DFT results

GeO2Sn [P4/nmm], neutral vacant tin site, 32-atom host supercell, chemical potentials taken from the elemental phases / r2SCAN+rVV10 / formation enthalpy 2.95 eV
Bi3SbTe6 [Cm], nanosheet, 1L / PBEsol+D3 / ionisation energy 5.14 eV